Calculated properties

At the DFT-PBEsol level, MnCoNiCd in F-43m, #216 shows a bulk modulus of 160 GPa.
At the hybrid DFT (HSE06) level, K₂Li₂ThO₄ in C2/m, #12 shows a bulk modulus of 52 GPa.
At the HSEsol level, TiCuAl₂ in I-4m2, #119 shows a bulk modulus of 122 GPa.
At the MACE-MPA-0 (machine-learned potential) level, Hf₃TaC₄ in Cmmm, #65 shows a bulk modulus of 313 GPa.
At the SevenNet-l3i5 (machine-learned potential) level, Ba₂AgAsO₆ in I4/m, #87 (remark: doubtful: it relaxed to a cell whose proportions differ from the given one's by over 8%) shows a bulk modulus of 115 GPa.
According to DFT-PBEsol, La2CuZnAl6 in P4mm has a bulk modulus of 83 GPa.
At the HISS level, Sc₃Ni₂Zn in P4/mmm, #123 shows a bulk modulus of 102 GPa.
At the MACE-MPA-0 (machine-learned potential) level, Sc₂Au₃In₂ in R-3m, #166 shows a bulk modulus of 71 GPa.
According to PET-OMat-S (machine-learned potential), NaLuTe₂ in P-3m1, #164 has a bulk modulus of 30 GPa.
According to PET-OMat-S (machine-learned potential), In₂Al₂NSb₃ in Pmm2, #25 has a bulk modulus of 54 GPa.
According to HISS, SrInGeH in P3m1, #156 has a bulk modulus of 46 GPa.
According to SevenNet-0 (machine-learned potential), SrLa2S2H4 in I4/mmm has a bulk modulus of 65 GPa.